First-principles data

Compound  Functional  Br-H distance (new bond in the second product) [Å]  Br-H Mayer bond order (new bond in the second product)  Hirshfeld charge on the Br in the second product [e]
gas-phase abstraction from SiH4 by atomic bromine to form SiH3 and HBr  ωB97X-D3(BJ)  1.42  0.99  -0.10